Simulation summary

ZrSi2 in P6_222
functional: r²SCAN
interband ε2 (3 eV): 21
interband ε2 (5 eV): 16

Ca3RhCu in Pmmn
functional: r²SCAN
interband ε2 (3 eV): 7.9
interband ε2 (5 eV): 3.0